First-principles data

DFT-LDA gives a (100) slab of CaMnSi in P4/nmm (thickness t = 3.9 Å) (remark: doubtful: it includes the strain energy of another functional's geometry) an E_surf of 1.52 J/m2.
revPBE+D3(BJ) predicts that the (100) surface of In5P4As in I-4m2 (6.4 Å film) (remark: doubtful: it includes the strain energy of another functional's geometry) has an E_surf of 0.88 J/m2.
DFT (PBEsol) predicts that a (001) slab of Ga2Al2SiO8 in C2/m (thickness t = 22.5 Å) (remark: doubtful: it includes the strain energy of another functional's geometry) has an E_surf of 2.02 J/m2.
PET-OMAD-S (machine-learned potential) predicts that a (11-20) slab of HgZn4Se3Te2 in R3m (thickness t = 6.2 Å) has an E_surf of 0.26 J/m2.
DFT (PBEsol) predicts that a (11-20) slab of Al2NP in R3m (thickness t = 6.9 Å) (remark: doubtful: it includes the strain energy of another functional's geometry) has an E_surf of 0.60 J/m2.
DFT-LDA predicts that the (110) surface of Fe in Fm-3m (3.6 Å film) (remark: doubtful: it includes the strain energy of another functional's geometry) has an E_surf of 3.84 J/m2. Experimentally, Fe (bcc, Im-3m) has a mean surface energy of 2.1 J/m².
MACE-MPA-0 (machine-learned potential) predicts that a (11-20) slab of GaAlB2N4 in P3m1 (thickness t = 5.7 Å) has an E_surf of -0.04 J/m2.
MACE-MPA-0 (machine-learned potential) gives a (010) slab of CdCoF4 in Cmmm (thickness t = 13.9 Å) an E_surf of 0.41 J/m2.
LAK gives a (010) slab of orthorhombic tin monosulfide in Pnma (thickness t = 8.0 Å) (remark: doubtful: it includes the strain energy of another functional's geometry) an E_surf of 0.37 J/m2.
r2SCAN meta-GGA predicts that the (001) surface of LaNiSi2 in Cmcm (8.2 Å film) has an E_surf of 1.36 J/m2.
DFT (PBE) gives the (101) surface of CuO in P42/mmc (7.6 Å film) an E_surf of 0.67 J/m2.
PET-OMAD-S (machine-learned potential) predicts that a (11-20) slab of HfNbN2 in P-6m2 (thickness t = 4.6 Å) has an E_surf of 2.44 J/m2.
DFT-LDA predicts that the (100) surface of ZrTiN in Pmn21 (6.3 Å film) has an E_surf of 2.69 J/m2.
DFT (PBE) gives a (11-20) slab of cadmium sulfide (CdS) in P6_3/mmc (thickness t = 3.8 Å) an E_surf of 0.11 J/m2.
DFT (PBE) predicts that the (11-20) surface of wurtzite AlP in P63mc (11.7 Å film) has an E_surf of 0.81 J/m2.
PET-OMAD-S (machine-learned potential) gives a (11-20) slab of PtSeTe in P3m1 (thickness t = 3.9 Å) an E_surf of 0.72 J/m2.
WC gives a (110) slab of cubic strontium fluoride in Fm-3m (thickness t = 10.4 Å) an E_surf of 0.70 J/m2. Experimentally, SrF2 (fluorite, Fm-3m) has a surface energy of 0.26 J/m² (controlled cleavage).
MACE-MPA-0 (machine-learned potential) gives a (010) slab of InAl3As4 in Cm (thickness t = 10.2 Å) an E_surf of 0.58 J/m2.
PET-OMat-S (machine-learned potential) gives a (001) slab of LaNiBN in P4/nmm (thickness t = 14.9 Å) an E_surf of 0.74 J/m2.
PET-MAD-S 1.6 (machine-learned potential) predicts that a (110) slab of Pb2SSe in P4/mmm (thickness t = 9.0 Å) has an E_surf of 0.31 J/m2.
RPBE predicts that a (100) slab of Fe4Co in C2/m (thickness t = 10.5 Å) (remark: doubtful: it includes the strain energy of another functional's geometry) has an E_surf of 2.86 J/m2.
PET-OMat-S (machine-learned potential) predicts that a (010) slab of TiPdSi2 in Pmc2_1 (thickness t = 9.5 Å) has an E_surf of 1.28 J/m2.
PET-OMAD-S (machine-learned potential) predicts that a (11-20) slab of Ga2PSb in R3m (thickness t = 8.1 Å) has an E_surf of 0.53 J/m2.
r2SCAN meta-GGA predicts that a (001) slab of rock salt zirconium nitride (thickness t = 15.9 Å) has an E_surf of 1.56 J/m2.
DFT (PBE) predicts that a (11-20) slab of In2NP in P3m1 (thickness t = 7.8 Å) has an E_surf of 0.37 J/m2.
DFT (PBE) predicts that the (001) surface of Na4OBr2 in I4/mmm (14.5 Å film) has an E_surf of 0.18 J/m2.
optB88-vdW gives the (110) surface of rock-salt LiCl in Fm-3m (10.7 Å film) an E_surf of 0.55 J/m2.
EAM (force field) gives a (100) slab of Au5Ag in C2/m (thickness t = 7.2 Å) an E_surf of 1.00 J/m2.
r2SCAN meta-GGA gives a (111) slab of potassium (K) in Im-3m (thickness t = 21.2 Å) (remark: doubtful: it includes the strain energy of another functional's geometry) an E_surf of 0.16 J/m2. Experimentally, K (Im-3m) has a mean surface energy of 0.12 J/m².
r2SCAN meta-GGA predicts that a (10-11) slab of silver (Ag) in R-3m (thickness t = 4.9 Å) has an E_surf of 0.92 J/m2. When Ag (Fm-3m) is measured, the mean surface energy is 1.14 J/m².
PET-MAD-S 1.6 (machine-learned potential) gives a (11-20) slab of Ti2CN in R-3m (thickness t = 7.6 Å) an E_surf of 3.59 J/m2.
vdW-DF gives a (001) slab of palladium monosilicide (PdSi) in Pmmn (thickness t = 20.0 Å) (remark: doubtful: it includes the strain energy of another functional's geometry) an E_surf of 0.88 J/m2.